Simulation summary

| Compound | Space group | Case | Theory | Remark | Result |
|---|---|---|---|---|---|
| Ba2ZnAl7 | P-4m2 | neutral Ba vacancy, 40-atom cell, from the pure elements | MACE-MPA-0 (machine-learned potential) | - | E_form 3.03 eV |
| Sb4Sc3Y | Cmmm, No. 65 | - | DFT (PBEsol) | - | near-Fermi-level density of states (DOS, window half-width ≈ 0.4 eV) 0.195 states/eV per atom |
| ZrPd2In | - | (110) film, about 7 Å thick, with Ga for the outermost In | HSE06 hybrid DFT | - | calculated band-gap energy 0.00 eV |
| 1T-tantalum disulphide | - | zinc-on-tantalum substitution, Zn doping level: 5.56% | DFT-LDA | doubtful: the cells may differ in a second way, such as a distortion that only some of them made, so their differences needn't come from the stated change | near-Fermi-level density of states (DOS, window half-width ≈ 0.4 eV) 0.422 states/eV per atom |
| Ti2Ir3Rh3 | P-6m2 | - | DFT (PBEsol) | - | near-Fermi-level density of states (DOS, window half-width ≈ 0.4 eV) 0.836 states/eV per atom |
| HfNi4Si4TiZr | Imm2, No. 44 | - | vdW-DF-cx | doubtful: it includes the strain energy of another functional's geometry | E_form -0.89 eV/atom |
| Al5TaZn2 | C2/m, No. 12 | vanadium-on-tantalum substitution, site fraction 1/4 | HSE06 hybrid DFT | - | near-Fermi-level density of states (DOS, window half-width ≈ 0.4 eV) 0.313 states/eV per atom |
| C2N3NbZr4 | R3m, No. 160 | - | PET-OMAD-S (machine-learned potential) | - | E_form -1.43 eV/atom |
| MoS3SeW | Pmc21, No. 26 | 2D form, thickness 1 layer | HSE06+D3 | - | cleavage energy Ecl 0.36 J/m² |
| Cl7K4Rb2SeTl2 | P1, No. 1 | intermediate pair configuration | MACE-MPA-0 (machine-learned potential) | - | pair interaction energy (negative = attractive) -0.363 eV |
| MoVTe4 | Cm | sheet, 1 layer | r2SCAN meta-GGA | doubtful | work function 4.93 eV |
| Ba2CuSn3 | Fmmm, No. 69 | neutral copper monovacancy, calculated in a cell of 24 atoms | SOGGA | - | near-Fermi-level density of states (DOS, window half-width ≈ 0.4 eV) 0.496 states/eV per atom |